Computed values

SiCl2(ads) on TiSi2(111) (C54 phase, Si termination) with a precoverage of 17.6 Si/nm², periodic surface cell of 1.36 square nanometres | rev-vdW-DF2 (remark: the surface itself rearranges; the layer rearranges into a lower form than its reference; the layer has a lower arrangement that the search missed; the search may have missed a lower arrangement of the layer) | minimum Si-Si bond length between adsorbate and surface: 2.39 Å | r(Cl–Si) within the adsorbate: 2.09 Å
SiF3_ad on the Si termination of tetragonal MoSi2(112) already bearing F adatoms at an areal density of 14.5 nm⁻², periodic surface cell of 1.24 square nanometres | rev-vdW-DF2 (remark: the surface itself rearranges; the layer rearranges into a higher form than its reference, and a lower one may exist; an adsorbed state may be short-lived; the layer has a lower arrangement that the search missed; may include a further rebuilding of the surface) | minimum Si-Si bond length between adsorbate and surface: 2.39 Å | maximum F–Si bond distance in the adsorbate: 1.59 Å